F₆NaNi₂Rb (space group R32, #155); DFT-HSE06; computed band gap Eg: 6.25 eV
Hg₃I₂Te₂ (space group I2₁3, #199); DFT-HSE06; computed band gap Eg: 2.50 eV; vs experiment: Hg3I2Te2 (C2/c): band gap = 1.93 eV
I₇TaTeTi (space group P2, #3); r2SCAN+D4; V/N: 37.3 Å^3/atom
F₁₂K₃Ni₄ (space group Im3̄m, #229); DFT-r2SCAN; largest atomic magnetic moment: 1.81 μB; Js: 0.00 T; absolute spin polarisation at the Fermi level: 0.0 %; FM stabilisation energy against the most favourable competing order: -56 meV per magnetic atom